crystal; space group; case; theory; calculated lowest direct band-gap energy E_dir [eV]; observed
BaSrZnB2O6; Cm; -; HSE06; 5.527; -
Ge3Si; P-4m2; at 4 GPa; HSE06; 1.209; -
In2GaAlN4; #111; (001) plane strained biaxially by -1%; HSE12s; 2.045; -
Rb2AuI; #225; -; rSCAN; 3.210; -
Cs4SeS5; #8; constrained to the Fr4SeS5 lattice; DD-RSH-CAM; 3.542; -
MgSe2; Pnnm; -; DD-PBE0; 2.071; -
rutile germanium dioxide; #136; uniaxial strain ∥ [110]: -2%; B3LYP; 4.098; unstrained GeO2 (rutile, P42/mnm): band gap 4.68 eV
calcium indate; #227; -; HSE06; 3.565; CaIn2O4 (Pnma): band gap 3.2 eV (powder, approximate, RuO2-loaded photocatalyst)